Calculated properties

crystal, space group, system, method, remark, pair association energy (negative favors association) [eV]
triclinic In₈PCAs₆, P1, closely spaced impurity pair, PET-MAD-S 1.6 (machine-learned potential), -, 0.221
triclinic Hg₂Cd₄Mg₂AsTe₇, P1, middle dopant pair, SCAN+rVV10, doubtful: it includes the strain energy of another functional's geometry, -0.022
triclinic BiZn₃Y₃Cs₃Se₈, P1, closely spaced impurity pair, DFT (r2SCAN), doubtful, -1.349
triclinic Sr₂Ba₂Ge₂AsSe₇, P1, middle dopant pair, DFT-PBEsol, doubtful: the reference from which the result counts may be unsound, -0.787
triclinic TaZr₅AsN₅, P1, long dopant–dopant distance, PET-OMAD-S (machine-learned potential), "doubtful: the cells may differ in a second way, such as a distortion that only some of them made, so their differences needn't come from the stated change", -0.502
triclinic MoNb₅Ta₂AsP₇, P1, long dopant–dopant distance, SevenNet-0 (machine-learned potential), -, -0.053
Ba5SrZn6Ga2, P1, middle pair, hybrid DFT (HSE06), doubtful: it includes the strain energy of another functional's geometry, 0.067
monoclinic Hf₁₄SrSi₉, Cm, closely spaced impurity pair, HISS, doubtful: it includes the strain energy of another functional's geometry, -0.531
Zr2AlFe7Au2, P21, middle pair, hybrid DFT (HSE06), doubtful: it includes the strain energy of another functional's geometry, 0.032
TiSn3SAsSe6, Cm, close pair, PET-OMAD-S (machine-learned potential), doubtful: it includes the strain energy of another functional's geometry, -0.577
triclinic Nb₁₆Hf₂C₁₅, P1, closely spaced impurity pair, DFT (r2SCAN), doubtful: the reference from which the result counts may be unsound, 0.140
triclinic ReSi₅N₈, P1, closely spaced impurity pair, PET-OMat-S (machine-learned potential), -, -1.557
tetragonal Al₁₆WPd₇, P4/mmm, long dopant–dopant distance, hybrid DFT (HSE06), doubtful: it includes the strain energy of another functional's geometry, -0.189
Mo₃Ta₃S₅NSe₆, -, "2D form, closely spaced impurity pair", DFT-PBEsol, doubtful: the reference from which the result counts may be unsound, -0.575
Cu4Zn2Sn2SeS7, P1, close pair, hybrid DFT (HSE06), doubtful: the reference from which the result counts may be unsound, -0.032
orthorhombic NiTa₈B₆, Amm2, middle dopant pair, hybrid DFT (HSE06), doubtful: it includes the strain energy of another functional's geometry, -0.597
monoclinic Zn₂V₉Si₁₆, C2, middle dopant pair, DFT (LDA), doubtful: it includes the strain energy of another functional's geometry, 0.201
La6Pd9Au3Si2Sb10, P1, middle pair, PET-OMAD-S (machine-learned potential), -, -0.281
triclinic Ti₂Al₄Mg₂SO₁₁, P1, closely spaced impurity pair, DFT-PBEsol, doubtful: the reference from which the result counts may be unsound, -0.735
Ga13Si2Al5B5As25, P1, close pair, hybrid DFT (HSE06), doubtful: it includes the strain energy of another functional's geometry, 0.258
Y25Sb5Se18Cl2, C2, close pair, DFT (LDA), doubtful: it includes the strain energy of another functional's geometry, -0.141
triclinic Ga₂₂Li₂Ge₃, P1, long dopant–dopant distance, hybrid DFT (HSE06), doubtful: it includes the strain energy of another functional's geometry, -0.371
triclinic Ga₄B₄P₅TeSb₂, P1, long dopant–dopant distance, DFT-PBEsol, doubtful: the reference from which the result counts may be unsound, 0.063
triclinic Pb₁₉Sn₂S₁₅Se₆, P1, closely spaced impurity pair, optB86b-vdW, doubtful: it includes the strain energy of another functional's geometry, -0.034
orthorhombic Ga₂Ag₄LaCa₅, Cmmm, closely spaced impurity pair, hybrid DFT (HSE06), doubtful: it includes the strain energy of another functional's geometry, -0.065
monoclinic Ni₅LiCs₄S₈, Pm, closely spaced impurity pair, MACE-MPA-0 (machine-learned potential), -, 0.848
monoclinic Re₃Cl₈F, Cm, long dopant–dopant distance, DFT (r2SCAN), doubtful: it includes the strain energy of another functional's geometry, -0.394
rhombohedral In₄Zn₄PO₉, R3m, middle dopant pair, PET-OMat-S (machine-learned potential), -, 2.144
monoclinic Bi₁₂Sn₃S₁₉Cl₂, Cm, closely spaced impurity pair, rVV10, doubtful, 0.151
Cd9Se3Te5S, P31m, middle pair, DFT (LDA), doubtful: it includes the strain energy of another functional's geometry, -0.071
triclinic W₄Ta₂PS₉Se₂, P1, long dopant–dopant distance, rev-vdW-DF2, doubtful: it includes the strain energy of another functional's geometry, -0.013
tetragonal NiGa₇Sb₈, P4̄m2, long dopant–dopant distance, r2SCAN+rVV10, doubtful, 0.135